First-principles data

Calculations on BiCrO4 [Cmmm] with r²SCAN+U yield a 2p orbital population per O atom (occupied states) of 5.0 and a band center ε_2p − E_VBM of occupied O states of -3.46 eV.
Calculations on BeZnGe2As4 [No. 121] with r2SCAN yield a 3d orbital population per Zn atom (occupied states) of 10, a band center ε_3d − E_VBM of occupied Zn states of -7.04 eV, a 4s orbital population per Ge atom (occupied states) of 1.3, a band center ε_4s − E_VBM of occupied Ge states of -9.45 eV, a 4p orbital population per Ge atom (occupied states) of 2.4 and a 4s orbital population per As atom (occupied states) of 1.5.
With r2SCAN, we obtain for KTiIO6 [No. 149] a 3p orbital population per K atom (occupied states) of 6.0, a band center ε_3p − E_VBM of occupied K states of -10.14 eV, a 3d orbital population per Ti atom (occupied states) of 1.9, a band center ε_3d − E_VBM of occupied Ti states of -2.57 eV, a 5p orbital population per I atom (occupied states) of 1.4 and a band center ε_5p − E_VBM of occupied I states of -5.62 eV.
Calculations on Cs2Sn(NH2)6 [No. 147] with r²SCAN+rVV10 yield a 5p orbital population per Cs atom (occupied states) of 5.9, a band center ε_5p − E_VBM of occupied Cs states of -7.41 eV, a 5s orbital population per Sn atom (occupied states) of 0.9, a band center ε_5s − E_VBM of occupied Sn states of -7.30 eV, a 5p orbital population per Sn atom (occupied states) of 1.3 and a band center ε_5p − E_VBM of occupied Sn states of -3.53 eV.
With r2SCAN, we obtain for MgAgAu2 [No. 119] a 4d orbital population per Ag atom (occupied states) of 9.9, a normalized first moment of the occupied Ag 4d projected density of states about EF of -5.01 eV, a 5d orbital population per Au atom (occupied states) of 9.8 and a normalized first moment of the occupied Au 5d projected density of states about EF of -4.72 eV.
Calculations on Ca2NbMoO6 [No. 14] with r²SCAN+U yield a 4d orbital population per Nb atom (occupied states) of 2.6, a band center ε_4d − E_VBM of occupied Nb states of -5.26 eV, a 4d orbital population per Mo atom (occupied states) of 4.1, a band center ε_4d − E_VBM of occupied Mo states of -3.02 eV, a 2p orbital population per O atom (occupied states) of 5.1 and a band center ε_2p − E_VBM of occupied O states of -3.81 eV.
Calculations on Zr2ZnAl [I4/mmm] with r2SCAN yield a 4d orbital population per Zr atom (occupied states) of 3.3, a normalized first moment of the occupied Zr 4d projected density of states about EF of -1.72 eV, a 3d orbital population per Zn atom (occupied states) of 9.9, a normalized first moment of the occupied Zn 3d projected density of states about EF of -7.24 eV, a 3p orbital population per Al atom (occupied states) of 2.5 and a normalized first moment of the occupied Al 3p projected density of states about EF of -2.44 eV.
With r²SCAN+rVV10, we obtain for C14H10Hg2S2 [No. 2] a 3p orbital population per S atom (occupied states) of 3.9 and a band center ε_3p − E_VBM of occupied S states of -4.21 eV.
With r2SCAN, we obtain for Sr2Pd3InGa4 [No. 115] a 4s orbital population per Ga atom (occupied states) of 1.3, a normalized first moment of the occupied Ga 4s projected density of states about EF of -6.31 eV, a 4p orbital population per Ga atom (occupied states) of 2.3 and a normalized first moment of the occupied Ga 4p projected density of states about EF of -2.61 eV.
Calculations on Sc6C2O3N [No. 12] with r2SCAN yield a 3d orbital population per Sc atom (occupied states) of 1.6, a normalized first moment of the occupied Sc 3d projected density of states about EF of -3.83 eV, a 2p orbital population per C atom (occupied states) of 3.5, a normalized first moment of the occupied C 2p projected density of states about EF of -2.55 eV, a 2p orbital population per O atom (occupied states) of 5.0 and a normalized first moment of the occupied O 2p projected density of states about EF of -6.09 eV.
With r2SCAN, we obtain for Y3Sc2Mg3 [Immm] a 4d orbital population per Y atom (occupied states) of 2.4, a normalized first moment of the occupied Y 4d projected density of states about EF of -1.03 eV, a 3d orbital population per Sc atom (occupied states) of 1.8 and a normalized first moment of the occupied Sc 3d projected density of states about EF of -0.73 eV.
With r2SCAN, we obtain for Zr6Zn2In [No. 71] a 4d orbital population per Zr atom (occupied states) of 3.2, a normalized first moment of the occupied Zr 4d projected density of states about EF of -1.30 eV, a 3d orbital population per Zn atom (occupied states) of 9.9, a normalized first moment of the occupied Zn 3d projected density of states about EF of -7.14 eV, a 5s orbital population per In atom (occupied states) of 1.2 and a normalized first moment of the occupied In 5s projected density of states about EF of -6.01 eV.
With r2SCAN, we obtain for Ca4OCl6 [No. 186] a 2p orbital population per O atom (occupied states) of 5.4, a band center ε_2p − E_VBM of occupied O states of -0.31 eV, a 3p orbital population per Cl atom (occupied states) of 5.8 and a band center ε_3p − E_VBM of occupied Cl states of -1.74 eV.
Calculations on Fr2CuInCl6 [No. 225] with r²SCAN+rVV10 yield a 3d orbital population per Cu atom (occupied states) of 9.8, a band center ε_3d − E_VBM of occupied Cu states of -0.70 eV, a 5s orbital population per In atom (occupied states) of 0.9, a band center ε_5s − E_VBM of occupied In states of -7.37 eV, a 5p orbital population per In atom (occupied states) of 1.4 and a 3p orbital population per Cl atom (occupied states) of 5.6.
With r²SCAN+U, we obtain for hollandite-type KCr4O8 a 3p orbital population per K atom (occupied states) of 6.0, a normalized first moment of the occupied K 3p projected density of states about EF of -13.09 eV, a 3d orbital population per Cr atom (occupied states) of 4.0, a normalized first moment of the occupied Cr 3d projected density of states about EF of -3.39 eV, a 2p orbital population per O atom (occupied states) of 4.9 and a normalized first moment of the occupied O 2p projected density of states about EF of -3.98 eV.
With r²SCAN+rVV10, we obtain for Cr4TiTe8 [No. 164] a 3d orbital population per Cr atom (occupied states) of 4.9, a normalized first moment of the occupied Cr 3d projected density of states about EF of -2.33 eV, a 3d orbital population per Ti atom (occupied states) of 2.8, a normalized first moment of the occupied Ti 3d projected density of states about EF of -2.49 eV, a 5s orbital population per Te atom (occupied states) of 1.8 and a normalized first moment of the occupied Te 5s projected density of states about EF of -11.40 eV.